Computed values

HfO₄Zr (P2₁), substitutional potassium impurity at the hafnium site (K_Hf), alloy with ordered site occupancies by r2SCAN with HSE06 band edges + a polaron self-interaction correction (remark: a charge may not be stable) → zero-phonon line energy E_ZPL for capture of an electron by the defect with charge -2 4.02 eV, dFC (electron capture, initial charge state -2) 1.39 eV, mean phonon energy Eph for capture of an electron by the -2 charge state 62 meV, lower bound on the electron–phonon coupling strength (Huang–Rhys S) for electron capture at defect charge -2 22.4, classical barrier for nonradiative electron capture in the -2 charge state 1.24 eV, emission FWHM at 300 K for electron capture in charge state -2 0.76 eV
Ga3AlP4 (P-43m), interstitial Ru, an ordered alloy by DD-RSH-CAM (remark: a lower state may be missing; this method missed its lab check on levels) → zero-phonon line energy E_ZPL for capture of an electron by the defect with charge +1 1.32 eV, dFC (electron capture, initial charge state +1) 0.22 eV, mean phonon energy Eph for capture of an electron by the +1 charge state 31 meV, lower bound on the electron–phonon coupling strength (Huang–Rhys S) for electron capture at defect charge +1 7.0, classical barrier for nonradiative electron capture in the +1 charge state 1.36 eV, peak photon energy emitted if electron capture by the +1 charge state is radiative 1.10 eV